LAK on r2SCAN geometries gives an In atom (neighbours O at 2.16, 2.22, 2.27 and 2.30 Å; nearest metal In at 3.10 Å; 3.08 Å from the defect) with the most spin in its sphere at an O vacancy holding one H (charge 0; as H on metal; the missing O was bonded to 1 In and 3 Zn; nearest metals Zn at 1.8 Å, Zn at 2.3 Å, Zn at 2.3 Å, In at 3.1 Å and Zn at 3.6 Å) in amorphous oxide with a metal composition of In:Ga:Zn = 2:1:2 (remark: not checked against measurements; a learned potential made the glass; the isotropic part lacks core polarization; this form is never the stable one in HSE06) an isotropic ¹¹⁵In hyperfine coupling of 5597 MHz, a principal ¹¹⁵In hyperfine value (smallest in size) of 5501 MHz, a principal ¹¹⁵In hyperfine value (middle in size) of 5510 MHz and a principal ¹¹⁵In hyperfine value (largest in size) of 5779 MHz.
HSE06 on r2SCAN geometries predicts that an In atom (neighbours O at 2.04, 2.05, 2.06 and 2.07 Å; nearest metal Zn at 3.10 Å; 4.34 Å from the defect) at an O vacancy with one H 2.7 Å away (charge 0; as H on metal; the missing O was bonded to 1 In and 3 Zn; the metals nearest to the vacant site are Zn at 1.9 Å, Zn at 2.0 Å, In at 2.2 Å, Zn at 2.2 Å and Zn at 3.1 Å) in amorphous In-Ga-Zn oxide (In:Ga:Zn = 5:1:6) (remark: not checked against measurements; a learned potential made the glass; it may ionize in a larger cell; this method's Ga and In couplings were 30 to 70% too small in two measured radicals; the isotropic part lacks core polarization; this form is never the stable one in HSE06) has an isotropic ¹¹⁵In hyperfine coupling of 258 MHz, a principal ¹¹⁵In hyperfine value (smallest in size) of 254 MHz, a principal ¹¹⁵In hyperfine value (middle in size) of 254 MHz and a principal ¹¹⁵In hyperfine value (largest in size) of 265 MHz.
LAK on r2SCAN geometries predicts that an In atom (neighbours O at 2.06, 2.09, 2.10, 2.12 and 2.18 Å; nearest metal In at 3.19 Å; 2.17 Å from the defect) at an O vacancy with one H 2.9 Å away (charge 0; as H on metal; the missing O was bonded to 2 In, 1 Ga and 1 Zn; the metals nearest to the vacant site are Ga at 1.6 Å, In at 2.2 Å, In at 2.3 Å, Zn at 2.4 Å and Ga at 3.2 Å) in amorphous oxide with a metal composition of In:Ga:Zn = 3:1:1 (remark: not checked against measurements; a learned potential made the glass; the structure isn't a minimum in HSE06; it may ionize in a larger cell; the isotropic part lacks core polarization; this form is never the stable one in HSE06) has an isotropic ¹¹⁵In hyperfine coupling of 36.4 MHz, a principal ¹¹⁵In hyperfine value (smallest in size) of 29.3 MHz, a principal ¹¹⁵In hyperfine value (middle in size) of 31.8 MHz and a principal ¹¹⁵In hyperfine value (largest in size) of 48.2 MHz.
r2SCAN gives an In atom (neighbours O at 2.08, 2.21, 2.23, 2.24, 2.25 and 2.25 Å; nearest metal Zn at 3.08 Å; 5.99 Å from the defect) at an O vacancy holding one H (charge 0; as H on metal; the missing O was bonded to 1 In, 1 Ga and 2 Zn; nearest metals Ga at 1.9 Å, Zn at 2.0 Å, Zn at 2.3 Å, In at 2.8 Å and Ga at 3.6 Å) in amorphous In-Ga-Zn oxide (In:Ga:Zn = 1:3:6) (remark: not checked against measurements; a learned potential made the glass; it may ionize in a larger cell; this method's Ga and In couplings were 30 to 70% too small in two measured radicals; the isotropic part lacks core polarization; this form is never the stable one in HSE06) an isotropic ¹¹⁵In hyperfine coupling of 56.0 MHz, a principal ¹¹⁵In hyperfine value (smallest in size) of 55.6 MHz, a principal ¹¹⁵In hyperfine value (middle in size) of 55.9 MHz and a principal ¹¹⁵In hyperfine value (largest in size) of 56.4 MHz.
LAK on r2SCAN geometries predicts that an In atom (neighbours O at 2.14, 2.15, 2.18, 2.23, 2.23 and 2.37 Å; nearest metal Zn at 3.02 Å; 4.8 Å from the defect) at an O vacancy with one H 2.8 Å away (charge 0; as H on metal; the missing O was bonded to 2 In and 1 Ga; the metals nearest to the vacant site are Ga at 1.8 Å, Ga at 2.3 Å, In at 2.4 Å, Zn at 2.5 Å and In at 2.9 Å) in amorphous oxide with a metal composition of In:Ga:Zn = 4:2:3 (remark: not checked against measurements; a learned potential made the glass; it may ionize in a larger cell; the isotropic part lacks core polarization; this form is never the stable one in HSE06) has an isotropic ¹¹⁵In hyperfine coupling of 88.0 MHz, a principal ¹¹⁵In hyperfine value (smallest in size) of 85.0 MHz, a principal ¹¹⁵In hyperfine value (middle in size) of 86.0 MHz and a principal ¹¹⁵In hyperfine value (largest in size) of 93.0 MHz.
HSE06 on r2SCAN geometries predicts that an In atom (neighbours O at 2.09, 2.14, 2.14 and 2.14 Å; nearest metal Ga at 3.13 Å; 1.73 Å from the defect) with the most spin in its sphere at an O vacancy with one H 3.7 Å away (charge 0; as H on metal; the missing O was bonded to 1 In and 2 Ga; the metals nearest to the vacant site are In at 1.7 Å, Ga at 1.8 Å, In at 2.7 Å, Ga at 2.8 Å and Ga at 3.2 Å) in amorphous oxide with a metal composition of In:Ga:Zn = 1:2:1 (remark: not checked against measurements; a learned potential made the glass; it may ionize in a larger cell; this method's Ga and In couplings were 30 to 70% too small in two measured radicals; the isotropic part lacks core polarization; this form is never the stable one in HSE06) has an isotropic ¹¹⁵In hyperfine coupling of 2393 MHz, a principal ¹¹⁵In hyperfine value (smallest in size) of 2328 MHz, a principal ¹¹⁵In hyperfine value (middle in size) of 2331 MHz and a principal ¹¹⁵In hyperfine value (largest in size) of 2522 MHz.
HSE06 on r2SCAN geometries predicts that an In atom (neighbours O at 2.05, 2.08 and 2.11 Å; H at 2.17 Å; nearest metal Zn at 2.68 Å; 1.96 Å from the defect) with the most spin in its sphere at an O vacancy holding one H (charge 0; as H on metal; the missing O was bonded to 2 In, 1 Ga and 1 Zn; nearest metals Ga at 1.8 Å, In at 2.0 Å, In at 2.5 Å, Zn at 2.6 Å and In at 3.2 Å) in reduced-density amorphous InGaZnO$_4$ (ρ = 5.53 g cm⁻³) (remark: not checked against measurements; a learned potential made the glass; this method's Ga and In couplings were 30 to 70% too small in two measured radicals; the isotropic part lacks core polarization; this form is never the stable one in HSE06) has an isotropic ¹¹⁵In hyperfine coupling of 4448 MHz, a principal ¹¹⁵In hyperfine value (smallest in size) of 4342 MHz, a principal ¹¹⁵In hyperfine value (middle in size) of 4347 MHz and a principal ¹¹⁵In hyperfine value (largest in size) of 4656 MHz.
HSE06 on r2SCAN geometries predicts that an In atom (neighbours O at 2.07, 2.13, 2.21, 2.23, 2.27 and 2.30 Å; nearest metal Ga at 3.02 Å; 4.58 Å from the defect) at an O vacancy with one H 3.1 Å away (charge 0; as H on metal; the missing O was bonded to 1 In and 2 Ga; the metals nearest to the vacant site are Ga at 1.9 Å, Ga at 2.2 Å, In at 2.2 Å, Ga at 2.6 Å and Ga at 3.5 Å) in amorphous oxide of In and Ga in the atomic ratio 1:1 (remark: not checked against measurements; a learned potential made the glass; it may ionize in a larger cell; this method's Ga and In couplings were 30 to 70% too small in two measured radicals; the isotropic part lacks core polarization; this form is never the stable one in HSE06) has an isotropic ¹¹⁵In hyperfine coupling of 119 MHz, a principal ¹¹⁵In hyperfine value (smallest in size) of 117 MHz, a principal ¹¹⁵In hyperfine value (middle in size) of 117 MHz and a principal ¹¹⁵In hyperfine value (largest in size) of 123 MHz.
LAK on r2SCAN geometries gives an In atom (neighbours O at 2.11, 2.17, 2.17, 2.18 and 2.21 Å; nearest metal Ga at 3.11 Å; 2.64 Å from the defect) at an O vacancy with one H 3.4 Å away (charge 0; as H on metal; the missing O was bonded to 3 In and 1 Zn; the metals nearest to the vacant site are Ga at 1.7 Å, In at 1.8 Å, In at 2.3 Å, Zn at 2.9 Å and In at 3.6 Å) in amorphous In-Ga-Zn oxide (In:Ga:Zn = 2:1:1) (remark: not checked against measurements; a learned potential made the glass; the isotropic part lacks core polarization; this form is never the stable one in HSE06) an isotropic ¹¹⁵In hyperfine coupling of 119 MHz, a principal ¹¹⁵In hyperfine value (smallest in size) of 114 MHz, a principal ¹¹⁵In hyperfine value (middle in size) of 115 MHz and a principal ¹¹⁵In hyperfine value (largest in size) of 127 MHz.